First-principles data

- the gas-phase reaction Rh(MeCp)(cod) → Rh(MeCp) + cod, cod: 1,5-cyclooctadiene: ωB97M(2)//PBE0-D3(BJ) (remark: not checked against measurements) bond dissociation enthalpy (BDE) at 298 K 404.7 kJ/mol
- diamond-cubic Ge (space group Fd-3m), vacancy of Ge next to interstitial F, at the measured lattice, charge +1, atom: Ge with 3 Ge at 2.43 Å and 1 F at 2.60 Å, 2.6 Å from the defect: r²SCAN ground-state partial charge on germanium from Bader analysis 0.17 e
- clean (001) face of TiSi₂ in the C54 structure, Cl atom (bonded to H, and to Ti of the surface) of intact adsorbed HCl, adsorption density 0.64 nm⁻²: RPBE ΔSCF on r2SCAN+rVV10 geometries (remark: its lab check passed, but had no case like this; the thin slab distorts; the surface is metastable, as it has a lower form; at best metastable, as a reacted form is lower) chlorine 2p3/2 electron binding energy below the Fermi level after calibration against a single experimental peak 201.04 eV
- pristine Cu(111), Cl atom (bonded to 3 Cu of the surface; one of 2 alike) of reacted SOCl2 (split into OS (on Cu) and 2 × Cl (on Cu)), adsorption density 1.14 nm⁻²: r2SCAN on r2SCAN+rVV10 geometries (remark: other products may be lower) Bader effective charge of chlorine in the ground state -0.52 e, Q_Bader of Cl (final state, incl. core-hole charge) -0.01 e, Bader electrons gained by the adsorbate upon core-hole creation (overestimates the charge transfer) 0.58, difference between the highest and lowest initial-state Cl 2p3/2 shifts of like atoms 0.06 eV
- aqueous cleavage of the Si-O bond of Si(OH)3-OAl(OH)3⁻ (a cluster model of a silicate of Al) by HF2⁻, with 3 extra explicit water molecules and 1 M etchant, via an associative route: ωB97M-V/C-PCM//B3LYP-D4 (remark: this method missed its lab check; continuum solvation is poor at so high a charge; the metal has fewer neighbors than in many solids, so may react far more easily than its film; the metal may hold too few waters; forms with a further bridge, which can be much lower, were left out) Gibbs energy of activation at 25 °C taken as the largest increase from the reactants or any preceding minimum 58.8 kJ/mol, per-bond log10 TST rate (rate in s⁻¹) for 1 M etchant at T = 25 °C 2.5
- amorphous InGaZnO₄ with 6.9 × 10¹⁴ OH groups/cm², reaction O-H* + AlMe2(OiPr) → O-AlMe(OiPr)* + CH4 (first ligand exchange), 1.16 nm² supercell: r2SCAN+rVV10 (remark: one patch of a glass that a learned potential made; the saddle covers only part of the step) ZPE correction to the activation energy relative to the adsorbed state -0.09 eV, ΔZPE (separated reactants → transition state) -0.04 eV
- Ga-doped tetragonal (P42/nmc) Hf₀.₅Zr₀.₅O₂ with Ga on 6.25% of cation sites and compensating vacancies on 1.56% of O sites, on a (111) polar-phase template at +3% epitaxial strain, in its own energetically favored orientation, one Hf₁₅Zr₁₅Ga₂O₆₃ quasirandom configuration: r2SCAN+rVV10 (remark: this method missed its lab check; the tetragonal cell is distorted, and is tetragonal only on average) total energy referenced to the monoclinic film 19.0 meV per formula unit
- a 5-atom W cluster on monolayer MoS2, unreacted with the surface: GGA-PBEsol (remark: the same calculation in r2SCAN+rVV10 missed its lab check; rests on an intact structure that is metastable against reacting with the surface; the flat form isn't level) energy of the heaped or upright form less the flat-lying form -2.47 eV
- TiN(111) capped by 1 ML O in the next-layer N positions, with one in three O bearing H, reaction O-H* + HfCp(NMe2)3 → O-Hf(C5H5)(NMe2)2* + HNMe2 (with further changes of bonds; HfCp(NMe2)3 = (cyclopentadienyl)tris(dimethylamido)hafnium), 0.93 nm² surface unit cell, gas-phase pressure of 10 Pa: transition-state theory on rev-vdW-DF2//r2SCAN+rVV10 (remark: this method missed its lab check on sticking probabilities; an upper limit; no saddle was found) base-10 logarithm of the reactive sticking coefficient, 250 °C 0.0
- GaN(0001) with H background coverage around the reaction site, reaction GaH(g) + NH2* → NH(GaH2)* (insertion in a surface bond) at a surface Ga atom, 0.75 ML H coverage, H on an adjacent Ga, 1.05 nm² surface cell: r2SCAN+rVV10 (remark: not checked against measurements; the surface rearranged as it relaxed) adsorption energy before reaction, E(adsorbed) − E(separated) -3.13 eV, reaction energy relative to the separated reactants -2.27 eV
- Si₀.₅Ge₀.₅(100) (2×1) reconstruction with one H on each atom of the dimers, etch step (*Ge)2GeH2 + H(g) → (*Ge)GeH3 + *Ge• (H• breaking the Ge-Ge back bond; once the site has reacted with 1 H2), 1.22 nm² surface cell: r2SCAN+rVV10 (remark: not checked against measurements; one random arrangement of the alloy) reaction energy from the separated reactants to the product -1.09 eV
- C (space group Fd-3m), Sc on C's site, charge -1, no free-carrier scattering, 1e20 defects/cm³: HSE06 (partly with r2SCAN force constants) + T-matrix and Boltzmann transport (remark: the same calculation in r2SCAN missed its lab check on dopants that give free carriers; from a small supercell, whose images affect the defect strongly) avg. phonon-defect scattering rate (ΔIFC only, f = 4 THz) 6.2 ns⁻¹, avg. phonon-defect scattering rate (ΔIFC only, f = 6 THz) 180 ns⁻¹, avg. phonon-defect scattering rate (ΔIFC only, f = 8 THz) 410 ns⁻¹, avg. phonon-defect scattering rate (ΔIFC only, f = 12 THz) 91 ns⁻¹, avg. phonon-defect scattering rate (ΔIFC only, f = 16 THz) 190 ns⁻¹, avg. phonon-defect scattering rate (ΔIFC only, f = 24 THz) 130 ns⁻¹